Calculated properties

Q: What does PET-OMat-S (machine-learned potential) give for InGaAsP (space group Cm)?
A: The energy relative to the Pmc21 ordering is 11.49 meV per atom.